First-principles data

At the PBEsol level, polar o-HfO2 with 6.25% of the cations replaced by Tb and 1.56% of the O sites left vacant as compensation (σ = 0, Hf30Tb2O63 SQS (one configuration), homogeneous P reversal through P4_2/nmc) (remark: the same calculation in r2SCAN+rVV10 missed its lab check; the tetragonal structure is distorted; real films switch at far lower fields) shows a forward-switching intrinsic E_c, from the steepest gradient of the energy–polarization path of 15.5 MV/cm and an intrinsic coercive field for backward switching, from the steepest slope of the energy path of 11.6 MV/cm.
At the r2SCAN+rVV10 level, orthorhombic Pca2₁ Hf0.5Zr0.5O2 (Hf16Zr16O64 SQS (one configuration), (011) film strained biaxially by +3%, collective polarization reversal, anions crossing the cation planes, Pbcm-mediated) (remark: this method missed its lab check; real films switch at far lower fields) shows a forward-switching intrinsic E_c, from the steepest gradient of the energy–polarization path of 13.8 MV/cm and an intrinsic coercive field for backward switching, from the steepest slope of the energy path of 14.2 MV/cm.
According to PBEsol, vacancy-compensated, anion-doped Pca2₁ ZrO2 with N on 3.12% of anion sites and 1.56% of O sites empty ((111) thin film, ε_biaxial = -2%, Zr32O61N2 supercell, coherent switching via Pbcm with oxygen passing through the cation layers) (remark: the same calculation in r2SCAN+rVV10 missed its lab check; real films switch at far lower fields) has a forward-switching intrinsic E_c, from the steepest gradient of the energy–polarization path of 15.2 MV/cm and an intrinsic coercive field for backward switching, from the steepest slope of the energy path of 15.5 MV/cm.
According to r2SCAN, polar o-ZrO2 with 6.25% of the cations replaced by Sr and 3.12% of the O sites left vacant as compensation (Zr30Sr2O62 SQS (one configuration), (001) film strained biaxially by +2%, collective polarization reversal, anions crossing the cation planes, Pbcm-mediated) (remark: the same calculation in r2SCAN+rVV10 missed its lab check; real films switch at far lower fields) has a forward-switching intrinsic E_c, from the steepest gradient of the energy–polarization path of 15.7 MV/cm and an intrinsic coercive field for backward switching, from the steepest slope of the energy path of 15.7 MV/cm.
According to PBEsol, vacancy-compensated, anion-doped Pca2₁ Hf0.5Zr0.5O2 with N on 3.12% of anion sites and 1.56% of O sites empty (Hf16Zr16O61N2 SQS (one configuration), (111) film strained biaxially by +2%, collective polarization reversal, anions crossing the cation planes, Pbcm-mediated) (remark: the same calculation in r2SCAN+rVV10 missed its lab check; real films switch at far lower fields) has a forward-switching intrinsic E_c, from the steepest gradient of the energy–polarization path of 18.1 MV/cm and an intrinsic coercive field for backward switching, from the steepest slope of the energy path of 17.1 MV/cm.
According to r2SCAN+rVV10, wz-Al0.75Sc0.25N with Hf and compensating vacancies on 6.25% and 2.08% of the cation lattice sites, respectively (uniform switching path through layered-hexagonal, (0001) film, ε_biax = +1%, one quasirandom Al32Sc12Hf3N48 cell) (remark: this method missed its lab check; real films switch at far lower fields) has a forward-switching intrinsic E_c, from the steepest gradient of the energy–polarization path of 16.6 MV/cm and an intrinsic coercive field for backward switching, from the steepest slope of the energy path of 15.8 MV/cm.
According to r2SCAN, Pca2₁ Hf0.5Zr0.5O2 with 3.12% Al on cation sites and 1.56% H on anion sites (σ = 0, Zr16Hf15AlO63H SQS (one configuration), homogeneous P reversal through P4_2/nmc) (remark: the same calculation in r2SCAN+rVV10 missed its lab check; real films switch at far lower fields) has a forward-switching intrinsic E_c, from the steepest gradient of the energy–polarization path of 13.3 MV/cm and an intrinsic coercive field for backward switching, from the steepest slope of the energy path of 9.6 MV/cm.
According to LDA, wurtzite-type GaN containing 2.08 at.% substitutional phosphorus on an anion basis (Ga48PN47 cell at zero stress, uniform ferroelectric switching through the h-BN-like structure) (remark: the same calculation in r2SCAN+rVV10 missed its lab check; real films switch at far lower fields) has a forward-switching intrinsic E_c, from the steepest gradient of the energy–polarization path of 39.9 MV/cm and an intrinsic coercive field for backward switching, from the steepest slope of the energy path of 39.8 MV/cm.
At the LDA level, polar orthorhombic (Pca21) HfO2 with uncompensated vacancies on 3.12% of the O sites ((001) film at -2% biaxial strain, Hf32O62 cell, uniform polarization reversal with the polar and spacer layers swapping roles) (remark: the same calculation in r2SCAN+rVV10 missed its lab check; real films switch at far lower fields) shows a forward-switching intrinsic E_c, from the steepest gradient of the energy–polarization path of 19.0 MV/cm and an intrinsic coercive field for backward switching, from the steepest slope of the energy path of 15.7 MV/cm.
At the LDA level, polar orthorhombic (Pca21) Hf0.5Zr0.5O2 with Ba on 6.25% of the cation sites and compensating vacancies on 3.12% of the O sites ((001) film at 0% biaxial strain, one quasi-random Hf15Zr15Ba2O62 cell, uniform polarization reversal with oxygen crossing the cation planes, through Pbcm) (remark: the same calculation in r2SCAN+rVV10 missed its lab check; real films switch at far lower fields) shows a forward-switching intrinsic E_c, from the steepest gradient of the energy–polarization path of 17.4 MV/cm and an intrinsic coercive field for backward switching, from the steepest slope of the energy path of 17.8 MV/cm.
At the LDA level, polar orthorhombic (Pca21) HfO2 with N on 1.56% of the anion sites and H on 1.56% of the anion sites (stress-free, Hf32O62NH cell, uniform polarization reversal through the tetragonal structure) (remark: the same calculation in r2SCAN+rVV10 missed its lab check; real films switch at far lower fields) shows a forward-switching intrinsic E_c, from the steepest gradient of the energy–polarization path of 18.4 MV/cm and an intrinsic coercive field for backward switching, from the steepest slope of the energy path of 17.7 MV/cm.
According to PBEsol, polar orthorhombic (Pca21) ZrO2 with Ca on 6.25% of the cation sites and compensating vacancies on 3.12% of the O sites ((111) film at 0% biaxial strain, one quasi-random Zr30Ca2O62 cell, uniform polarization reversal with oxygen crossing the cation planes, through Pbcm) (remark: the same calculation in r2SCAN+rVV10 missed its lab check; the polar phase is strongly distorted; real films switch at far lower fields) has a forward-switching intrinsic E_c, from the steepest gradient of the energy–polarization path of 14.8 MV/cm and an intrinsic coercive field for backward switching, from the steepest slope of the energy path of 18.7 MV/cm.
At the PBEsol level, Ca/Zr co-substituted wurtzite AlN with cation-site fractions of 8.33% Ca and 8.33% Zr (uniform switching path through layered-hexagonal, (0001) film, ε_biax = -3%, one quasirandom Al40Ca4Zr4N48 cell) (remark: the same calculation in r2SCAN+rVV10 missed its lab check; real films switch at far lower fields) shows a forward-switching intrinsic E_c, from the steepest gradient of the energy–polarization path of 44.1 MV/cm and an intrinsic coercive field for backward switching, from the steepest slope of the energy path of 41.3 MV/cm.
According to LDA, Hf0.75Zr0.25O2 (Pca2₁) doped with Ge at 3.12% of the cation sublattice (zero external stress, one special quasi-random Hf23Zr8GeO64 cell, domain-wall-free switching with interchange of the spacer and polar layers) (remark: the same calculation in r2SCAN+rVV10 missed its lab check; another path to the same state is lower; real films switch at far lower fields) has a forward-switching intrinsic E_c, from the steepest gradient of the energy–polarization path of 19.0 MV/cm and an intrinsic coercive field for backward switching, from the steepest slope of the energy path of 19.1 MV/cm.
According to PBEsol, polar orthorhombic (Pca21) ZrO2 with La on 6.25% of the cation sites and Ta on 6.25% of the cation sites ((001) film at -2% biaxial strain, one quasi-random Zr28La2Ta2O64 cell, uniform polarization reversal with the polar and spacer layers swapping roles) (remark: the same calculation in r2SCAN+rVV10 missed its lab check; real films switch at far lower fields) has a forward-switching intrinsic E_c, from the steepest gradient of the energy–polarization path of 7.8 MV/cm and an intrinsic coercive field for backward switching, from the steepest slope of the energy path of 8.6 MV/cm.